DFT results

crystal & case & method & remark & initial-state In 1s binding-energy shift (relative to its element's mean in the defect-free film) [eV] & initial-state In 1s binding-energy shift (relative to the same atom without the defect) [eV] \\
\hline
non-crystalline InGaZnO$_{4}$ formed by cooling at 270 kelvin per picosecond & In atom (bonded to 5 O and 1 H; to 6 O without the defect; 1.88 Å from the defect) at an O vacancy holding two H (charge 0; as two H on metals; the missing O was bonded to 1 In, 1 Ga and 2 Zn; nearest metals Ga at 1.8 Å, Zn at 2.0 Å, In at 2.2 Å, Zn at 2.3 Å and In at 3.6 Å) & r2SCAN meta-GGA & not checked against measurements; a learned potential made the glass; with the core hole its sign may differ & 0.19 & 0.32 \\